DFT results

Task: estimate the DFT (PBEsol) result for KPN2 [No. 227].
Answer: static relative permittivity 17

Task: estimate the r2SCAN meta-GGA result for KHg2InSe4 [I222] (+3% shear strain between [100] and [010]).
Answer: static relative permittivity 9

Q: What does DFT (PBEsol) give for InY2SbO7 [No. 40] (using the Y2InBiO7 cell parameters)?
A: The static relative permittivity is 22.

Task: estimate the DFT (PBEsol) result for Sr5Mg3Ge4 [P-43m] (remark: doubtful).
Answer: static relative permittivity 21

Task: estimate the DFT (PBEsol) result for MgCa2AsSb [No. 36] (under an applied pressure of 6 GPa) (remark: doubtful).
Answer: static relative permittivity 17

Experimentally, AgBr (Fm-3m) has a static permittivity of 12.2 (298 K, at 1 MHz).
Task: estimate the DFT (PBEsol) result for AgBr (silver bromide) [No. 136] (remark: doubtful).
Answer: static relative permittivity 7

Task: estimate the r2SCAN meta-GGA result for Li5PO [No. 123] (remark: doubtful: two programs disagree under PBEsol).
Answer: static relative permittivity 29

Task: estimate the DFT (PBEsol) result for BiScKCsS4 [No. 10].
Answer: static relative permittivity 20

Q: What does DFT (PBEsol) give for Pb3ZrSr4O12 [No. 2] ((010)-plane biaxial strain: +0.8%)?
A: The static relative permittivity is 28.

Q: What does r2SCAN meta-GGA give for SrAg2Se2 [P-3m1] (remark: doubtful)?
A: The static relative permittivity is 14.

Task: estimate the DFT (PBEsol) result for KPF6 (potassium hexafluorophosphate) [No. 225].
Answer: static relative permittivity 3

Q: What does r2SCAN meta-GGA give for Na4K3RbS4 [No. 107] (under +3.6% shear between [100] and [001])?
A: The static relative permittivity is 8.

Task: estimate the r2SCAN meta-GGA result for SnTiO4 [No. 119] (remark: doubtful: two programs disagree under PBEsol).
Answer: static relative permittivity 52

Task: estimate the DFT (PBEsol) result for Be4CdS2Se3 [No. 44] (under uniaxial strain of +3% in the [010] direction, other dimensions fixed).
Answer: static relative permittivity 9

Task: estimate the r2SCAN meta-GGA result for Sr2Ga2Si2PN5 [P1] (on the lattice of Sr2Al2Si2PN5).
Answer: static relative permittivity 13

Q: What does DFT (PBEsol) give for Mg4ZnS2Se3 [Imm2] (+0.75% biaxial strain in the (001) plane)?
A: The static relative permittivity is 8.

Q: What does DFT (PBEsol) give for SnLa2SrO6 [No. 148]?
A: The static relative permittivity is 19.

Measurements on Sc2O3 (bixbyite, Ia-3) find a static permittivity of 14.
Task: estimate the r2SCAN meta-GGA result for Gd2S3-type scandium oxide.
Answer: static relative permittivity 30

Task: estimate the DFT (PBEsol) result for HfSrF6 [No. 166] (using the SrTiF6 cell parameters).
Answer: static relative permittivity 15

Q: What does DFT (PBEsol) give for YTl2BiSeS3 [Pm] (remark: doubtful)?
A: The static relative permittivity is 43.

Q: What does DFT (PBEsol) give for GaSnAgF6 [No. 143] ((0001)-plane biaxial strain: +3%)?
A: The static relative permittivity is 19.

Task: estimate the DFT (PBEsol) result for AgCuY2Sr2Se6 [No. 38].
Answer: static relative permittivity 17

Q: What does DFT (PBEsol) give for Cd5BeS4Se2 [No. 8] (remark: doubtful)?
A: The static relative permittivity is 10.

Q: What does DFT (PBEsol) give for Zn2Ge2P3As [No. 5] (remark: doubtful)?
A: The static relative permittivity is 15.